Simulation summary

At the r2SCAN+rVV10 level, a short-circuited W(110)/Hf0.5Zr0.5O2(001)/W(110) capacitor with a polar Pca2_1 film (8 cation planes thick, ordered alloy, bcc W strained to fit the film, abrupt single-domain model, polarization counted from cubic fluorite, with Sr in place of all the outermost cations and 1 O removed for each outermost cation at its top interface, polarized toward the top interface, planes counted from the interface that the polarization points away from) (remark: not checked against measurements; the film became distorted at an interface) shows an out-of-plane polar cation-anion offset in cation plane 2 of 0.32 Å, an out-of-plane polar cation-anion offset in cation plane 3 of 0.34 Å, an out-of-plane polar cation-anion offset in cation plane 4 of 0.35 Å, an out-of-plane polar cation-anion offset in cation plane 5 of 0.35 Å, an out-of-plane polar cation-anion offset in cation plane 6 of 0.38 Å and an out-of-plane polar cation-anion offset in cation plane 7 of 0.19 Å.